First-principles data

- interface between bcc W(110) and CsCl-structured IrAl(110), ordered bottom → top, 4:2 lateral supercell, strained ≤2.9%, close-packed directions in parallel: PBEsol (remark: the same calculation in r2SCAN missed its lab check; an idealized interface) work of adhesion (between the lower W and the upper IrAl) 5.22 J/m²
- stack with 7 ML of (110) BCC Mo between bottom and top (110) BCC W, from bottom to top, strain no more than 0.4%, close-packed rows aligned: r²SCAN (remark: this method missed its lab check; an idealized interface) work of adhesion (between the Mo and the upper W) 6.60 J/m²
- bcc Mo(110) / 1 atomic plane of hcp Ti(0001) / bcc Mo(110) junction, bottom-up layer order, 15:14:15 surface-cell ratio, up to 0.9% applied strain, close-packed rows parallel: PBEsol (remark: the same calculation in r2SCAN missed its lab check; an idealized interface; a layer is distorted or partly rebuilt) work of adhesion (between the Ti and the upper Mo) 5.38 J/m²
- the coincidence interface of tetragonal WSi2(110) with N-terminated TiN(111), matched at 4:9 surface cells, rotated by 0.2°, TiN strained by 1.2% and 0.4%: RPBE (remark: the same calculation in r2SCAN missed its lab check; an idealized interface; a lower structure may exist) work of adhesion 1.96 J/m², work of separation (each face keeping its interfacial atoms) 2.57 J/m²